Calculated properties

HSE gives ZrPdSn (010) (space group Pnma) (6.8 Å slab) a WF of 4.41 eV.
r²SCAN predicts that Fe5Si (10-10) (space group P-3m1) (6.8 Å slab) has a WF of 4.25 eV.
r2SCAN+rVV10 predicts that RhAsP (001) (space group P21/c) (8.2 Å slab) has a WF of 5.06 eV.
r2SCAN+rVV10 gives HgSnBi2 (11-20) (space group R-3m) (8.8 Å slab) a WF of 4.33 eV.
GGA-PBEsol predicts that RhIr2Te6 (110) (space group C2/m) (7.9 Å slab) has a WF of 4.93 eV.
r2SCAN+rVV10 gives an atomically thin sheet of MnPdTe2 (space group R3m) (3 monolayers) (remark: doubtful) a WF of 5.02 eV.
r2SCAN+SOC gives Y6C2N (010) (space group C2/m) (3.5 Å slab) a WF of 2.80 eV.
r²SCAN predicts that the (100) surface of Ca2Pd2Ga (space group C2/c) (9.5 Å film) has a WF of 3.13 eV.
HSE predicts that the (100) surface of Mg2Pd2In3 (space group C2/m) (4.6 Å film) has a WF of 3.84 eV.
HSE predicts that a (10-10)-cut slab of Ca6PdBi2 (thickness: approx. 7 Å, indexing: ordered cell, substitution: Mg for outermost Ca) (remark: doubtful: this k-mesh is coarse for a metal) has a WF of 3.83 eV.
GGA-PBEsol gives a (0001) film of Au8AgZn6 (about 11 Å thick (on the ordered crystal's own axes), with Pd for the outermost Au) (remark: doubtful: the k-mesh, or the interpolation on it, may be too coarse) a WF of 4.80 eV.
AM05 gives the (10-11) surface of Cu3Al2 (space group R-3m) (7.0 Å film) a WF of 4.06 eV.
LDA gives Sc3SiN (100) (space group P4/mbm) (6.0 Å slab) a WF of 2.58 eV.
optB88-vdW gives SrRuGa (101) (space group P4/nmm) (3.8 Å slab) a WF of 3.12 eV.
GGA-PBEsol predicts that a (110) film of Ru4RhAl5 (about 9 Å thick ({310} on the underlying cubic axes), with In for the outermost Al) has a WF of 4.15 eV.
r²SCAN predicts that the (110) surface of LaY2In3 (space group P4/mmm) (10.6 Å film) has a WF of 3.33 eV.